Simulation summary

* gaseous Ga(vinyl)2, name: divinylgallium: ωB97X-D3(BJ) Hirshfeld charge q(Ga) 0.35 e, Hirshfeld charge on each vinyl ligand -0.18 e, spin population (Hirshfeld) of the gallium atom 0.73, Hirshfeld spin population on each vinyl ligand 0.13
* a-InGaZnO (In:Ga:Zn = 2:1:1), In atom (bonded to 5 O; 3.88 Å from the defect) (the higher in coupling of 2 such) at an O vacancy holding one H (charge +1; as H on metal; the missing O was bonded to 1 In, 1 Ga and 2 Zn; nearest metals In at 1.9 Å, Zn at 2.0 Å, Zn at 2.1 Å, Ga at 2.2 Å and Ga at 3.6 Å): LAK on r2SCAN geometries (remark: such values missed their lab check, which had only other elements; a learned potential made the glass; the sign means little, as η is near 1) ¹¹⁵In NQCC (C_Q) 248 MHz
* gaseous MoCp2H2, name: bis(cyclopentadienyl)dihydridomolybdenum: ωB97X-D3(BJ) zero-point energy correction 5.116 eV
* amorphous oxide of In and Ga in the atomic ratio 1:1, In atom (bonded to 5 O at 2.08 to 2.21 Å), quenched, defect-free, sample ID 3: HSE06 on r2SCAN geometries (remark: such values missed their lab check, which had only other elements; a learned potential made the glass) ¹¹⁵In NQCC (C_Q) -157 MHz
* amorphous Ga2O3, O atom (bonded to 3 Ga; 3.82 Å from the defect) at interstitial H (charge +1; as a hydroxyl; nearest metals Ga at 2.3 Å, Ga at 2.4 Å, Ga at 2.5 Å, Ga at 2.7 Å and Ga at 3.1 Å): HSE06 on r2SCAN geometries (remark: such values missed their lab check; a learned potential made the glass) ¹⁷O C_Q 4.24 MHz
* In substituting for one Sc atom at a depth of 0.2 Å in Al/Sc-terminated Al3Sc(111), In displaced from the lattice site after relaxation: r2SCAN+rVV10 on rescaled rev-vdW-DF2 geometries (remark: the same calculation in rev-vdW-DF2 missed its lab check on pure metals) In-on-Sc defect formation energy E_f (chemical potentials: gas-phase InH3 − 3/2 H2 for In, elemental solid for Sc) -0.51 eV, segregation energy E_seg with respect to the same type of site at a depth of 4.9 Å (negative if this site is favoured) -2.10 eV
* gas-phase reaction Ge(NH2)4 → Ge(NH2)3 + NH2: a collision-limit estimate on CCSD(T)//PBE0-D3(BJ) (remark: not checked against measurements) log10 k∞ (s⁻¹), upper bound, 200 °C -22.0, log10 k∞ (s⁻¹), upper bound, 300 °C -14.9, log10 k∞ (s⁻¹), upper bound, 400 °C -9.8
* clean TiN(100), Mo(C6H6)2 adsorbed on a full inhibitor layer of acetylacetone (enol) (bound by Hacac → C5H7O2* + ½ H2; 3.4 per nm²), surface cell area 1.78 nm²: transition-state theory on rev-vdW-DF2//r2SCAN+rVV10 (remark: not checked against measurements; a structure isn't fully relaxed; its electronic state is in doubt; with estimated vibrations) Arrhenius desorption activation energy of the intact molecule at 250 °C 0.40 eV, log10 of the rate constant for non-dissociative desorption in s⁻¹ at 150 °C 11.6, log10 of the rate constant for non-dissociative desorption in s⁻¹ at 250 °C 12.6
* N-incorporated SiO2 on Si(001), Si atom (bonded to 3 Si at 2.30 to 2.41 Å; 0.0 Å from the defect's centre; 1.0 Å into the Si from the interface) at a Si dangling bond (backed by three Si, a centre of the Pb family) (charge -1; 1.0 Å into the Si from the interface) in a stack: HSE06 ΔSCF (remark: atoms' shifts narrowly missed their lab check; one small model of the interface; the frozen core made Si's shifts 12% too large in test molecules) Si 2p core-level shift relative to the mean binding energy inside defect-free Si -1.31 eV
* hcp cobalt (P63/mmc), V_Co-mediated Ru_Co diffusion, path: the lowest for long-range travel: RPBE (remark: a rival form or path lies close; this method missed its lab check) diffusion barrier at -1.5% volume change under isotropic (hydrostatic) strain 0.861 eV, diffusion barrier at +1.5% volume change under isotropic (hydrostatic) strain 0.793 eV, migration energy at -2% biaxial strain in the (001) plane 0.871 eV, migration energy at +2% biaxial strain in the (001) plane 0.764 eV, migration energy at -1% strain under uniaxial stress along [100], most favorable orientation 0.790 eV, migration energy at +1% strain under uniaxial stress along [100], most favorable orientation 0.793 eV
* amorphous oxide of In and Zn in the atomic ratio 1:5, Zn atom (bonded to 5 O; 2.77 Å from the defect) at interstitial H (charge -1; as H on metal; nearest metals Zn at 1.7 Å, Zn at 1.9 Å, In at 2.5 Å, Zn at 2.6 Å and Zn at 2.7 Å): LAK on r2SCAN geometries (remark: such values missed their lab check; a learned potential made the glass; usually not the lowest form at this charge) ⁶⁷Zn quadrupolar coupling constant C_Q 10.2 MHz
* amorphous indium gallium magnesium oxide with In:Ga:Mg = 1:1:1: DD-RSH-CAM (Thomas-Fermi range) (remark: a learned potential made the glass; not checked against measurements; this method's gaps are too wide, to judge by measurements on In-Ga-Zn oxides; larger cells give narrower gaps) calculated band gap including tail states 4.80 eV
* isolated neutral P–Ca diatomic system, lowest state found, E(AB) − E(A) − E(B): scalar-relativistic r2SCAN (remark: not checked against measurements) potential energy of interaction with the atoms 1 Å apart 80.36 eV, potential energy of interaction with the atoms 1.1 Å apart 51.09 eV, potential energy of interaction with the atoms 1.2 Å apart 32.76 eV, potential energy of interaction with the atoms 1.3 Å apart 21.37 eV, potential energy of interaction with the atoms 1.4 Å apart 14.21 eV, potential energy of interaction with the atoms 1.5 Å apart 9.450 eV
* hydroxylated m-ZrO2(-111) slab with 4.5 bridge-bonded OH per nm² of surface, adsorbed product of the step O-Zr(NEtMe)3* + H2O → O-Zr(NEtMe)2(OH)* + HNEtMe (earlier: Zr(NEtMe)4 binds at O-H and loses NEtMe as HNEtMe), coverage = 0.75/nm2: r2SCAN on r2SCAN+rVV10 geometries (remark: the product may have lower forms) ΔVL on adsorption with respect to the adsorbate-free substrate -0.37 eV
* Mo adatom on Rh(111), adsorbed without reacting with the surface: r2SCAN+rVV10 (remark: this method missed its lab check; the slab's magnetism may be an artefact) single-atom adsorption strength relative to the gas-phase atom (higher = more strongly bound) 4.52 eV
* HI(a) + Br(a) → HBr(a) + I(a) on W(110): RPBE//rev-vdW-DF2 (remark: not checked against measurements) energy of reaction with all species adsorbed separately 0.00 eV
* adsorbate-free Mo(110), O atom (bonded to N, and to Mo of the surface) of intact adsorbed N2O, coverage = 0.89/nm2: RPBE ΔSCF on r2SCAN+rVV10 geometries (remark: at best metastable, as a reacted form is lower) O 1s core-level binding energy relative to EF (calibrated against one experimental peak) 530.70 eV
* Si(001)-(2×1):Cl, reaction AsH3(g) + Cl* → AsH2* + HCl(g) (exchange with a surface group; the two bonds swap partners) at a surface Ge atom next to Ge, 2.36 nm² supercell: HSE06-D3(BJ)//r2SCAN+rVV10 (remark: not checked against measurements; includes a rearrangement after desorption) overall activation energy, largest rise from any state to a later one, with desorption included 0.69 eV
* originally adsorbate-free Ge(100) with buckled dimer rows in p(2×2) order, with 3.1 F nm⁻² added by adsorption, 1.28 nm² supercell: HSE06//r2SCAN+rVV10 (remark: r2SCAN+rVV10 missed its lab check on level shifts) ΔE_vac vs. the unmodified surface (referenced to the potential deep in the slab) 1.22 eV
* R3m InGaZnO4 with 11.1% of the Zn atoms replaced by W (1.4×10²¹ cm⁻³), crystal with separate Ga and Zn layers, neutral dopants in a periodic supercell, undoped r2SCAN lattice parameters, Cs site symmetry, without SOC: HSE06 on r2SCAN geometries (remark: not checked against measurements) rms electron–impurity matrix element times supercell volume at momentum transfer 0.73 Å⁻¹, 1.51 eV from the band edge 20 eV Å³
* dual cation-doped m-Hf0.5Zr0.5O2 (P21/c) with La on 6.25% and Ge on 3.12% of cation sites and charge-compensating vacancies on 1.56% of O sites, relaxed lattice parameters and positions (zero stress), one Zr15Hf14La2GeO63 SQS, no configurational averaging: LDA average clamped static dielectric constant 19.3, smallest eigenvalue of the static εr tensor at zero strain change 16.2, intermediate principal clamped static permittivity ε^S 20.2, ε_max^S (static, largest principal value) 21.6
* isolated neutral Cl–Ba diatomic system, lowest-energy electronic state found: scalar-relativistic r2SCAN energy of the HOMO with the atoms 0.6 Å apart -3.34 eV, energy of the HOMO with the atoms 0.7 Å apart -3.50 eV, energy of the HOMO with the atoms 0.8 Å apart -3.72 eV, energy of the HOMO with the atoms 0.9 Å apart -3.52 eV, energy of the HOMO with the atoms 1 Å apart -2.16 eV, energy of the HOMO with the atoms 1.1 Å apart -2.11 eV
* amorphous SiO2 slab terminated with OH at an areal density of 4.1 nm⁻², etch step (*O)3SiCl + HF(g) → (*O)2SiClF + *OH (HF breaking the Si-O back bond), Si site with initial Si-O bond lengths of 1.61, 1.63 and 1.64 Å and Si-Cl of 2.01 Å, cleavage of the 1.64 Å bond, 1.45 nm² surface cell: r2SCAN+rVV10 (remark: one patch of a glass that a learned potential made; one site of one small amorphous model; the surface is metastable, as it has a lower form) Si-F distance at the transition state (a bond that the reaction forms) 2.00 Å, O-H distance at the transition state (a bond that the reaction forms) 1.16 Å, scissile F–H bond length in the transition structure 1.19 Å, scissile Si–O bond length in the transition structure 1.78 Å, lower bound for the imaginary wavenumber at the transition state 591 1/cm
* bare Cu(111) vs. hydroxylated m-ZrO2(-111), σ(μ-OH) = 4.5 nm⁻², initial uptake of trichloro(cyclopentadienyl)hafnium with no inhibitor, 10 Pa precursor partial pressure: transition-state theory on r2SCAN+rVV10 (no better than guessing on published processes) (remark: this method missed its lab check on sticking probabilities; first steps on ideal surfaces, not a film's selectivity; the limits are for a further step that takes 1 s or no time; this approach missed its lab check on selectivity; uptake on ZrO2 may be too high) lower limit of log10 of the uptake-rate ratio Cu(111)/ZrO2 at 150 °C -2.9, lower limit of log10 of the uptake-rate ratio Cu(111)/ZrO2 at 250 °C -5.7, lower limit of log10 of the uptake-rate ratio Cu(111)/ZrO2 at 350 °C -7.6, upper bound on log10 of the uptake-rate ratio, Cu(111) to ZrO2, at 150 °C 0.0, upper bound on log10 of the uptake-rate ratio, Cu(111) to ZrO2, at 250 °C 0.0, upper bound on log10 of the uptake-rate ratio, Cu(111) to ZrO2, at 350 °C 0.0